Computed values

When LuTeF in R-3m is calculated with PBEsol (remark: doubtful: the gap is so narrow that the bands may be inverted), the harmonic average of the effective mass of holes over crystal directions is 0.241 m0.
We ran r2SCAN on Ta2NbC3 in P-6, hexagonal and found that its electronic density of states near the Fermi level (within about 0.2 eV) is 0.565 states/eV per atom.
When HfTaTi2Si4 in Pmm2, orthorhombic is calculated with RPBE (remark: doubtful: it includes the strain energy of another functional's geometry), the formation energy per atom is -0.38 eV atom⁻¹.
We ran PBEsol on Mg2CdZnO4 in P4/mmm, tetragonal and found that its cell volume per atom is 10.7 Å^3/atom.
We ran PBE on WTaC2 in P4/mmm, tetragonal and found that its cell volume per atom is 10.8 Å^3/atom.
We ran PBEsol on B1 InN (at the lattice parameters of ZrN) and found that its ν_VRH is 0.276, its speed of sound (longitudinal, polycrystalline) is 6.728 km s⁻¹, its transverse wave speed cT in a polycrystalline solid is 3.742 km s⁻¹ and its elastic Debye temperature θD is 546.1 K. Experiment gives unstrained InN (P63mc) a Debye temperature of 660 K (298 K).
We ran LDA on IF3 in Cmc21 (remark: doubtful) and found that its computed energy gap is 1.30 eV.
When LaAuSn in P6_3mc, hexagonal is calculated with PBE, the cell volume per atom is 26.5 Å^3/atom.
When Ge3Si in R-3m, rhombohedral (+1.5% equibiaxial strain in (0001)) is calculated with PET-MAD-S 1.6 (machine-learned potential), the lowest optical phonon frequency at Γ (imaginary shown as negative) is 53.60 cm-1.
When SrAl2TiO6 in R32 is calculated with PBE, the electron effective mass is 1.33 m0.
When cubic PbHfO3 in Pm-3m, cubic (initialized in Pm-3m symmetry) is calculated with MACE-MPA-0 (machine-learned potential), the formation energy per atom is -2.71 eV atom⁻¹.
When Zn2HfZrO6 in Fm-3m is calculated with SevenNet-l3i5 (machine-learned potential), the formation energy per atom is -1.94 eV atom⁻¹.
We ran PBEsol on Mn2TeO6 in P42/mnm and found that its net spin moment is 0.67 μB/atom.
When ScZnAlC2 in P-4m2, tetragonal (P = 8 GPa) is calculated with PBE, the computed energy gap is 0.52 eV.
We ran PBEsol on Co4B3 in C2/c and found that its electronic density of states near the Fermi level (within about 0.4 eV) is 0.923 states/eV per atom, its spin polarization near the Fermi level is -18.91 % and its maximum spin magnetic moment on a single atom is 0.247 Bohr magnetons.
When Sc2InP3 in P-6m2, hexagonal (P = 5 GPa) is calculated with r2SCAN, the electronic density of states near the Fermi level (within about 0.2 eV) is 0.170 states/eV per atom.
When MgZnNI in R3m, rhombohedral (P = 8 GPa) is calculated with PBE, the lattice constant a is 3.433 Å, the lattice parameter c is 18.62 Å, the D_calc is 6.045 g cm⁻³, the nearest-neighbor distance averaged over all atoms is 2.361 Å, the d_min(Zn–first shell) is 2.157 Å and the distance from Zn to its farthest first-shell neighbor is 2.157 Å.
We ran PBEsol on NaYBi6 in P4/mmm, tetragonal (-2% equibiaxial strain in (001)) and found that its lattice constant a is 4.729 Å, its lattice parameter c is 10.25 Å, its D_calc is 9.892 g cm⁻³, its nearest-neighbor distance averaged over all atoms is 3.344 Å, its d_min(Y–first shell) is 3.344 Å and its distance from Y to its farthest first-shell neighbor is 3.477 Å.
We ran rVV10 on GeBi4Te7 in P-3m1, trigonal (P = 6 GPa) and found that its volumetric strain is -11.22 %.
When Ta3Nb3Br16 in Cm, monoclinic (+1% equibiaxial strain in (001)) is calculated with PBE+D3(BJ), the cell volume per atom is 25.6 Å^3/atom.
When Hg5S3Se2 in R3m, rhombohedral (+2% equibiaxial strain in (0001)) is calculated with PBEsol, the strain energy per atom is 5.889 meV per atom and the mean in-plane normal stress in the tension-positive convention is 1.776 GPa.
We ran LAK on Sr3Si2Sb4 in C2/c, monoclinic (remark: doubtful) and found that its electron effective mass is 0.54 m0.
We ran r2SCAN on a 2D form of BiInSb2Te6 (remark: doubtful) and found that its ionization potential is 5.05 eV.
We ran WC on Ta3NbC4 in C2/m, monoclinic (uniaxial strain ε = +1.6% along [010]) and found that its computed energy gap is 0.00 eV.